Computed values

| Crystal | Case | Method | Remark | On-site force constant of B (softest direction) [eV/Å²] | On-site force constant of B (intermediate direction) [eV/Å²] | On-site force constant of B (stiffest direction) [eV/Å²] |
|---|---|---|---|---|---|---|
| wurtzite beryllium oxide | B interstitial (B_i), in the q = +3 charge state | HSE06 | - | 24.8 | 32.0 | 35.7 |
| zinc-blende indium phosphide | B substituting for P (B_P), neutral defect with 2 unpaired electrons | HSE06 | rough, as its electronic state depends on the k-points | 4.8 | 4.8 | 11.4 |